First-principles data

* gallium monosulfide (GaS) (space group R-3m), 2D form, 2-layer: rVV10 cleavage energy 0.32 J/m2
* SbOBr (space group P4/nmm), sheet, 2 layers: PET-OMAD-S+D3(BJ) (machine-learned potential) cleavage energy 0.52 J/m2